Calculated properties

compound & functional & remark & result & expt. \\
\hline
tetragonal TaAs(101)/hexagonal AlN(10$\bar{1}$0) contact & r2SCAN+rVV10 with HSE06 band edges & this method failed a lab check: a barrier's change between two metals on one substrate & barrier height Φ$_{Bn}$ 2.45 eV; barrier height Φ$_{Bp}$ 3.19 eV & - \\
hexagonal Ti(10$\bar{1}$0)/cubic SrPo(100) contact & r2SCAN+rVV10 with HSE06 band edges & this method failed a lab check: a barrier's change between two metals on one substrate & barrier height Φ$_{Bn}$ 0.465 eV; barrier height Φ$_{Bp}$ 1.03 eV & - \\
rhombohedral Sb(0001)/cubic ZnS(111)A contact, fit 2 & r2SCAN+rVV10 with HSE06 band edges & this method failed a lab check: a barrier's change between two metals on one substrate & barrier height Φ$_{Bn}$ 2.09 eV; barrier height Φ$_{Bp}$ 1.31 eV & - \\
tetragonal RuO$_2$(100)/cubic Li$_2$Te(110) contact, fit 4 & r2SCAN+rVV10 with HSE06 band edges & this method failed a lab check: a barrier's change between two metals on one substrate & barrier height Φ$_{Bn}$ 2.53 eV; barrier height Φ$_{Bp}$ 0.390 eV & - \\
tetragonal Pt$_2$Si(100)/orthorhombic CaZrO$_3$(010) contact, fit 4 & r2SCAN+rVV10 with HSE06 band edges & this method failed a lab check: a barrier's change between two metals on one substrate & barrier height Φ$_{Bn}$ 2.54 eV; barrier height Φ$_{Bp}$ 3.09 eV & - \\
WSe$_2$ monolayer contacted by Al(100) & r2SCAN+rVV10 with HSE06 band edges & this method failed a lab check: a barrier's change between two contacts, against spectra & barrier height Φ$_{Bn}$ 0.849 eV; barrier height Φ$_{Bp}$ 0.900 eV & - \\
cubic Fe(110)/trigonal MgO$_2$H$_2$(0001) contact, fit 2 & r2SCAN+rVV10 with HSE06 band edges & this method failed a lab check: a barrier's change between two metals on one substrate & barrier height Φ$_{Bn}$ 4.71 eV; barrier height Φ$_{Bp}$ 1.83 eV & - \\
Pm-3m LuPd(100) on Fm-3m LiCl(100) & r2SCAN+rVV10 with HSE06 band edges & this method failed a lab check: a barrier's change between two metals on one substrate & barrier height Φ$_{Bn}$ 3.26 eV; barrier height Φ$_{Bp}$ 4.64 eV & - \\
Ti(0001) on an orthorhombic perovskite-structured LaScO$_3$(100) substrate & r2SCAN+rVV10 with HSE06 band edges & - & barrier height Φ$_{Bn}$ 1.15 eV & - \\
cubic Au(100)/tetragonal LaOCl(001) contact & r2SCAN+rVV10 with HSE06 band edges & this method failed a lab check: a barrier's change between two metals on one substrate & barrier height Φ$_{Bn}$ 2.14 eV; barrier height Φ$_{Bp}$ 3.46 eV & - \\
Re(0001) on a Pb-terminated tetragonal perovskite-structured PbTiO$_3$(100) substrate & r2SCAN+rVV10 with HSE06 band edges & - & barrier height Φ$_{Bn}$ 0.816 eV & - \\
4H-SiC/amorphous Ta$_{0.5}$Tb$_{0.5}$O$_{1.71}$N$_{0.19}$ interface & r2SCAN with hybrid band edges & a learned potential made the glass; this method failed a lab check: barrier for electrons; 4f levels left out & CBO (Ta$_{0.5}$Tb$_{0.5}$O$_{1.71}$N$_{0.19}$ relative to 4H-SiC) 0.176 eV & - \\
cubic TiN(100)/cubic NaBr(100) contact & r2SCAN+rVV10 with HSE06 band edges & this method failed a lab check: a barrier's change between two metals on one substrate & barrier height Φ$_{Bn}$ 0.546 eV; barrier height Φ$_{Bp}$ 4.79 eV & - \\
monolayer SnO on VTe2 & r2SCAN+rVV10 with HSE06 band edges & this method failed a lab check: a barrier's change between two contacts, against spectra & barrier height Φ$_{Bn}$ 2.51 eV; barrier height Φ$_{Bp}$ 1.48 eV & - \\
P-3m1 Ti2O(0001) on F-43m BN(110) & r2SCAN+rVV10 with HSE06 band edges & this method failed a lab check: a barrier's change between two metals on one substrate & barrier height Φ$_{Bn}$ 3.29 eV; barrier height Φ$_{Bp}$ 2.51 eV & - \\
W(110) on a rhombohedral perovskite-structured LaAlO$_3$(10$\bar{1}$0) substrate & r2SCAN+rVV10 with HSE06 band edges & - & barrier height Φ$_{Bn}$ 1.49 eV & - \\
cubic Al(100)/cubic Cu$_3$TaS$_4$(100) contact & r2SCAN+rVV10 with HSE06 band edges & this method failed a lab check: a barrier's change between two metals on one substrate & barrier height Φ$_{Bn}$ 0.923 eV; barrier height Φ$_{Bp}$ 1.92 eV & - \\
monolayer GeS on IrO2(110) & r2SCAN+rVV10 with HSE06 band edges & the sheet didn't stay whole; this method failed a lab check: a barrier's change between two contacts, against spectra & barrier height Φ$_{Bn}$ 1.49 eV; barrier height Φ$_{Bp}$ 0.911 eV & - \\
TiSi$_2$(001) (Fddd)/cubic CaO(100) contact & r2SCAN+rVV10 with HSE06 band edges & this method failed a lab check: a barrier's change between two metals on one substrate & barrier height Φ$_{Bn}$ 1.49 eV; barrier height Φ$_{Bp}$ 3.82 eV & - \\
cubic Al(110)/cubic Li$_3$Sb(110) contact & r2SCAN+rVV10 with HSE06 band edges & this method failed a lab check: a barrier's change between two metals on one substrate & barrier height Φ$_{Bn}$ 0.334 eV; barrier height Φ$_{Bp}$ 0.695 eV & - \\
cubic Au(111)/cubic C(100) contact, fit 3 & r2SCAN+rVV10 with HSE06 band edges & this method failed a lab check: a barrier's change between two metals on one substrate & barrier height Φ$_{Bn}$ 4.10 eV; barrier height Φ$_{Bp}$ 1.21 eV & Au on C (diamond): Schottky barrier for holes = 1.71 eV (300 K) \\
cubic SrHg(110)/cubic SrF$_2$(110) contact, fit 2 & r2SCAN+rVV10 with HSE06 band edges & this method failed a lab check: a barrier's change between two metals on one substrate & barrier height Φ$_{Bn}$ 1.16 eV; barrier height Φ$_{Bp}$ 7.91 eV & - \\
Fm-3m Al(111) on R-3c Fe2O3(0001) & r2SCAN+rVV10 with HSE06 band edges & this method failed a lab check: a barrier's change between two metals on one substrate & barrier height Φ$_{Bn}$ 1.05 eV; barrier height Φ$_{Bp}$ 2.40 eV & - \\
R32 Ni3S2(10-11) on P42/mnm ZnSb2O6(100) & r2SCAN+rVV10 with HSE06 band edges & this method failed a lab check: a barrier's change between two metals on one substrate & barrier height Φ$_{Bn}$ -0.191 eV; barrier height Φ$_{Bp}$ 3.00 eV & - \\
orthorhombic TiGe$_2$(010)/rhombohedral Ba$_3$As$_2$O$_8$(0001) contact & r2SCAN+rVV10 with HSE06 band edges & this method failed a lab check: a barrier's change between two metals on one substrate & barrier height Φ$_{Bn}$ 4.15 eV; barrier height Φ$_{Bp}$ 2.12 eV & - \\
Fm-3m Pt(110) on Pnma MoO3(100) & r2SCAN+rVV10 with HSE06 band edges & this method failed a lab check: a barrier's change between two metals on one substrate & barrier height Φ$_{Bn}$ 0.268 eV; barrier height Φ$_{Bp}$ 2.94 eV & - \\
Tb on CdSe(0001) & r2SCAN with HSE06 band edges & this method failed a lab check: a barrier's change between two contacts on one III–V crystal; this method failed a lab check: a barrier's change between two nitrides or other such compounds on Si or Ge; 4f levels left out & barrier height Φ$_{Bn}$ -0.548 eV; barrier height Φ$_{Bp}$ 1.96 eV & - \\
cubic TiN(100)/cubic SiC$_2$N$_4$(100) contact & r2SCAN+rVV10 with HSE06 band edges & this method failed a lab check: a barrier's change between two metals on one substrate & barrier height Φ$_{Bn}$ 2.48 eV; barrier height Φ$_{Bp}$ 3.09 eV & - \\
cubic Cu(110)/hexagonal LiO(11$\bar{2}$0) contact & r2SCAN+rVV10 with HSE06 band edges & this method failed a lab check: a barrier's change between two metals on one substrate & barrier height Φ$_{Bn}$ 1.40 eV; barrier height Φ$_{Bp}$ 2.96 eV & - \\
Sb$_2$Te$_3$ monolayer contacted by NiAl(110) & r2SCAN+rVV10 with HSE06 band edges & the sheet didn't stay whole; this method failed a lab check: a barrier's change between two contacts, against spectra & barrier height Φ$_{Bn}$ -0.116 eV; barrier height Φ$_{Bp}$ 0.850 eV & - \\
HfSe$_2$ monolayer contacted by MoSi$_2$(110) & r2SCAN+rVV10 with HSE06 band edges & this method failed a lab check: a barrier's change between two contacts, against spectra & barrier height Φ$_{Bn}$ 0.221 eV; barrier height Φ$_{Bp}$ 0.915 eV & - \\
monoclinic TaSb$_2$(20$\bar{1}$)/cubic MgO(100) contact & r2SCAN+rVV10 with HSE06 band edges & this method failed a lab check: a barrier's change between two metals on one substrate & barrier height Φ$_{Bn}$ 4.77 eV; barrier height Φ$_{Bp}$ 1.92 eV & - \\